Simulation summary

With r2SCAN ΔSCF on r2SCAN+rVV10 geometries, we obtain for a surface Ru atom (bonded to 9 Ru, and to Cl of the adsorbate; 1.2 Å below the adsorbate-free surface's top heavy atom; one of 3 alike) beside reacted SiHCl3 (split into Cl2Si (on O and Ru), H (on Ru) and Cl (on Ru)) on Ru(0001)-(2×2) with 0.25 ML of O in hcp sites (θ = 0.99 nm⁻²) (remark: its lab check passed, but had no case like this; other products may be lower) a Ru 3d5/2 core-level binding energy (CLBE, Fermi-level reference, aligned to one measured peak) of 279.71 eV, a ΔBE(Ru 3d5/2) vs. the substrate peak of -0.28 eV, a Ru 3d5/2 core-level shift excluding final-state screening, relative to the same line of the substrate of -0.25 eV and a ΔBE_final(Ru 3d5/2) vs. substrate peak of -0.03 eV.